DFT results

| crystal | symmetry | functional | remark | energy of mixing from Ga2AlTe3 and In2AlTe3 in the C2/m structure [meV/atom] |
|---|---|---|---|---|
| indium gallium aluminum telluride (In3GaAl2Te6) | Cm | PBEsol+D3(BJ) | doubtful: it includes the strain energy of another functional's geometry | 7.948 |